Simulation summary

A surface Al atom (bonded to 3 N, and to C of the adsorbate; 0.1 Å above the adsorbate-free surface's top heavy atom) beside intact adsorbed GaMe3 on bare (101̄0) face of AlN (θ = 1.08 nm⁻²) was studied in r2SCAN+rVV10 (remark: partly dissociated, with a bond stretched by over 18%; at best metastable, as a reacted form is lower), where its minimum bond distance r_min(Al–N) equals 1.82 Å, its longest Al-N bond distance equals 1.93 Å and its distance from surface Al to the bonded C atom of the adsorbate equals 2.06 Å.